Simulation summary

## non-crystalline In–Ga–Zn oxide with [In]:[Ga]:[Zn] = 10:1:1, O atom (bonded to 4 In; 2.55 Å from the defect) at an O vacancy holding two H (charge 0; as two H on metals; the missing O was bonded to 2 In, 1 Ga and 1 Zn; nearest metals Ga at 2.2 Å, Zn at 2.2 Å, In at 2.2 Å, In at 2.3 Å and In at 3.6 Å)
r²SCAN results
remark: not checked against measurements; a learned potential made the glass; with the core hole its sign may differ
initial-state O 1s core-level shift (CLS) from the mean O binding energy in the defect-free film: 0.20 eV
ΔEB(O 1s, initial state) with respect to the same site in the defect-free cell: -0.05 eV

## non-crystalline In–Ga–Zn oxide with [In]:[Ga]:[Zn] = 2:1:1, O atom (bonded to 1 Ga and 2 Zn; 3.28 Å from the defect) at interstitial H (charge -1; as a hydroxyl; nearest metals In at 2.4 Å, In at 2.6 Å, Zn at 2.6 Å, In at 2.6 Å and In at 3.3 Å)
r²SCAN results
remark: not checked against measurements; a learned potential made the glass; it may ionize in a larger cell; metals trap two of the electrons, and in HSE06 such forms are almost never as stable as charge +1; without the cell's charged background, about 0.2 eV higher per unit of positive charge; with the core hole its sign may differ
initial-state O 1s core-level shift (CLS) from the mean O binding energy in the defect-free film: 0.09 eV
ΔEB(O 1s, initial state) with respect to the same site in the defect-free cell: -0.09 eV

## low-density a-InGaZnO₄ (ρ = 5.24 g/cm³), O atom (neighbours Ga at 1.87 Å (which has 4 O), Zn at 2.08 Å (4 O), Zn at 2.13 Å (4 O), In at 2.19 Å (6 O)), pristine, quenched model 2
r²SCAN results
remark: not checked against measurements; a learned potential made the glass
initial-state O 1s core-level shift (CLS) from the mean O binding energy in the defect-free film: 0.30 eV

## non-crystalline In–Ga–Zn oxide with [In]:[Ga]:[Zn] = 2:1:2, O atom (bonded to 2 In and 1 Zn; 3.39 Å from the defect) at an O vacancy (charge +2; the missing O was bonded to 3 In; nearest metals In at 2.5 Å, In at 2.5 Å, In at 2.5 Å, In at 3.3 Å and Zn at 3.4 Å)
r²SCAN results
remark: not checked against measurements; a learned potential made the glass; includes a lasting rearrangement of the glass; without the cell's charged background, about 0.2 eV higher per unit of positive charge; with the core hole its sign may differ
initial-state O 1s core-level shift (CLS) from the mean O binding energy in the defect-free film: -0.62 eV
ΔEB(O 1s, initial state) with respect to the same site in the defect-free cell: -0.03 eV

## amorphous In-Zn mixed oxide with a molar In-to-Zn ratio of 2:1, O atom (bonded to 4 In; 3.13 Å from the defect) at interstitial H (charge -1; as H on metal; nearest metals Zn at 1.6 Å, Zn at 1.7 Å, In at 3.0 Å, Zn at 3.3 Å and In at 3.4 Å)
r²SCAN results
remark: not checked against measurements; a learned potential made the glass; usually not the lowest form at this charge; without the cell's charged background, about 0.2 eV higher per unit of positive charge; with the core hole its sign may differ
initial-state O 1s core-level shift (CLS) from the mean O binding energy in the defect-free film: 0.14 eV
ΔEB(O 1s, initial state) with respect to the same site in the defect-free cell: 0.04 eV

## amorphous In-Ga mixed oxide with a molar In-to-Ga ratio of 3:1, O atom (bonded to 2 In and 1 Ga; to 3 In and 1 Ga without the defect; 2.84 Å from the defect) at interstitial H (charge +1; as a hydroxyl; nearest metals In at 2.7 Å, In at 2.8 Å, In at 2.8 Å, In at 3.0 Å and In at 3.0 Å)
r²SCAN results
remark: not checked against measurements; a learned potential made the glass; includes a lasting rearrangement of the glass; without the cell's charged background, about 0.2 eV higher per unit of positive charge; with the core hole its sign may differ
initial-state O 1s core-level shift (CLS) from the mean O binding energy in the defect-free film: -0.18 eV
ΔEB(O 1s, initial state) with respect to the same site in the defect-free cell: -0.77 eV

## non-crystalline In–Ga–Zn oxide with [In]:[Ga]:[Zn] = 1:1:2, O atom (bonded to 2 In and 1 Zn; 3.82 Å from the defect) at interstitial H (charge +1; as a hydroxyl; nearest metals Zn at 2.3 Å, In at 2.5 Å, Zn at 2.6 Å, In at 2.7 Å and Zn at 3.2 Å)
r²SCAN results
remark: not checked against measurements; a learned potential made the glass; without the cell's charged background, about 0.2 eV higher per unit of positive charge; with the core hole its sign may differ
initial-state O 1s core-level shift (CLS) from the mean O binding energy in the defect-free film: -0.76 eV
ΔEB(O 1s, initial state) with respect to the same site in the defect-free cell: -0.28 eV

## non-crystalline In–Ga–Zn oxide with [In]:[Ga]:[Zn] = 3:2:1, O atom (bonded to 2 In and 1 Ga; 3.45 Å from the defect) at interstitial H (charge -1; as a hydroxyl; nearest metals Ga at 2.4 Å, In at 2.8 Å, In at 2.9 Å, In at 3.1 Å and Ga at 3.1 Å)
r²SCAN results
remark: not checked against measurements; a learned potential made the glass; metals trap two of the electrons, and in HSE06 such forms are almost never as stable as charge +1; includes a lasting rearrangement of the glass; without the cell's charged background, about 0.2 eV higher per unit of positive charge; with the core hole its sign may differ
initial-state O 1s core-level shift (CLS) from the mean O binding energy in the defect-free film: -0.13 eV
ΔEB(O 1s, initial state) with respect to the same site in the defect-free cell: -0.01 eV

## non-crystalline In–Ga–Zn oxide with [In]:[Ga]:[Zn] = 1:1:4, O atom (of a hydroxyl; neighbours Zn at 2.16 Å (which has 5 O), In at 2.20 Å (6 O), In at 2.26 Å (6 O); H at 0.977 Å; 0.98 Å from the defect) at interstitial H (charge +1; as a hydroxyl; nearest metals Zn at 2.5 Å, Zn at 2.5 Å, In at 2.6 Å, Zn at 2.7 Å and In at 2.7 Å)
r²SCAN results
remark: not checked against measurements; a learned potential made the glass; includes a lasting rearrangement of the glass; without the cell's charged background, about 0.2 eV higher per unit of positive charge; with the core hole its sign may differ
initial-state O 1s core-level shift (CLS) from the mean O binding energy in the defect-free film: 0.86 eV
ΔEB(O 1s, initial state) with respect to the same site in the defect-free cell: 1.13 eV

## amorphous In-Zn mixed oxide with a molar In-to-Zn ratio of 1:2, O atom (bonded to 3 In and 1 Zn; 2.42 Å from the defect) at an O vacancy (charge 0; the missing O was bonded to 2 In and 2 Zn; nearest metals In at 1.5 Å, Zn at 1.9 Å, In at 2.6 Å, Zn at 3.0 Å and Zn at 3.0 Å)
r²SCAN results
remark: not checked against measurements; a learned potential made the glass; with the core hole its sign may differ
initial-state O 1s core-level shift (CLS) from the mean O binding energy in the defect-free film: 0.33 eV
ΔEB(O 1s, initial state) with respect to the same site in the defect-free cell: 0.34 eV

## amorphous In-Zn mixed oxide with a molar In-to-Zn ratio of 1:1, O atom (bonded to 1 In and 3 Zn; 3.22 Å from the defect) at an O vacancy (charge 0; the missing O was bonded to 1 In and 3 Zn; nearest metals Zn at 1.5 Å, Zn at 1.7 Å, Zn at 1.7 Å, Zn at 2.7 Å and In at 3.0 Å)
r²SCAN results
remark: not checked against measurements; a learned potential made the glass; it may ionize in a larger cell; includes a lasting rearrangement of the glass; with the core hole its sign may differ
initial-state O 1s core-level shift (CLS) from the mean O binding energy in the defect-free film: 0.35 eV
ΔEB(O 1s, initial state) with respect to the same site in the defect-free cell: 0.01 eV

## amorphous In-Zn mixed oxide with a molar In-to-Zn ratio of 5:1, O atom (bonded to 4 In; 3.28 Å from the defect) at an O vacancy (charge 0; the missing O was bonded to 1 In and 2 Zn; nearest metals In at 1.7 Å, Zn at 1.7 Å, Zn at 2.6 Å, In at 3.5 Å and In at 3.6 Å)
r²SCAN results
remark: not checked against measurements; a learned potential made the glass; with the core hole its sign may differ
initial-state O 1s core-level shift (CLS) from the mean O binding energy in the defect-free film: 0.19 eV
ΔEB(O 1s, initial state) with respect to the same site in the defect-free cell: -0.18 eV

## amorphous Ga₂O₃ (a-Ga₂O₃), O atom (bonded to 3 Ga; 3.11 Å from the defect) at an O vacancy holding one H (charge +1; as H on metal; the missing O was bonded to 3 Ga; nearest metals Ga at 1.7 Å, Ga at 2.0 Å, Ga at 2.0 Å, Ga at 2.9 Å and Ga at 3.1 Å)
r²SCAN results
remark: not checked against measurements; a learned potential made the glass; without the cell's charged background, about 0.2 eV higher per unit of positive charge; with the core hole its sign may differ
initial-state O 1s core-level shift (CLS) from the mean O binding energy in the defect-free film: 0.78 eV
ΔEB(O 1s, initial state) with respect to the same site in the defect-free cell: 0.24 eV

## amorphous In-Ga-Zn oxide (In:Ga:Zn = 4:1:1), O atom (bonded to 4 In; to 3 In without the defect; 2.42 Å from the defect) at interstitial H (charge -1; as H on metal; nearest metals In at 1.8 Å, In at 2.0 Å, In at 2.4 Å, In at 3.2 Å and In at 3.6 Å)
r²SCAN results
remark: not checked against measurements; a learned potential made the glass; the structure isn't a minimum in HSE06; usually not the lowest form at this charge; includes a lasting rearrangement of the glass; without the cell's charged background, about 0.2 eV higher per unit of positive charge; with the core hole its sign may differ
initial-state O 1s core-level shift (CLS) from the mean O binding energy in the defect-free film: -0.14 eV
ΔEB(O 1s, initial state) with respect to the same site in the defect-free cell: -0.22 eV

## amorphous In-Ga oxide (In:Ga = 1:1), O atom (bonded to 2 In and 1 Ga; 3.05 Å from the defect) at interstitial H (charge +1; as a hydroxyl; nearest metals Ga at 2.4 Å, Ga at 2.5 Å, In at 2.5 Å, In at 2.6 Å and Ga at 3.1 Å)
r²SCAN results
remark: not checked against measurements; a learned potential made the glass; without the cell's charged background, about 0.2 eV higher per unit of positive charge; with the core hole its sign may differ
initial-state O 1s core-level shift (CLS) from the mean O binding energy in the defect-free film: 0.63 eV
ΔEB(O 1s, initial state) with respect to the same site in the defect-free cell: 0.08 eV

## non-crystalline In–Ga–Zn oxide with [In]:[Ga]:[Zn] = 1:3:2, O atom (bonded to 2 In and 2 Ga; 3.28 Å from the defect) at interstitial H (charge -1; as a hydroxyl; nearest metals Ga at 2.4 Å, Zn at 2.7 Å, Ga at 2.9 Å, In at 3.1 Å and In at 3.2 Å)
r²SCAN results
remark: not checked against measurements; a learned potential made the glass; metals trap two of the electrons, and in HSE06 such forms are almost never as stable as charge +1; includes a lasting rearrangement of the glass; without the cell's charged background, about 0.2 eV higher per unit of positive charge; with the core hole its sign may differ
initial-state O 1s core-level shift (CLS) from the mean O binding energy in the defect-free film: 0.31 eV
ΔEB(O 1s, initial state) with respect to the same site in the defect-free cell: -0.16 eV